Compound  Space group  Case  Theory  Result
Ba$_2$OS  #166  biaxial ε$_∥$ = +2%, (0001) plane  PET-OMat-S (machine-learned potential)  mean atomic volume 28.0 Å^3/atom
CuGaAsF  #24  -  DFT-PBE  enthalpy of formation -0.70 eV atom⁻¹
Lu2CoGa3  P63/mmc  -  DFT-PBE  largest on-site spin moment 0.320 μB
HfTa2C3  P21/m  -  PET-OMAD-S (machine-learned potential)  enthalpy of formation -0.84 eV atom⁻¹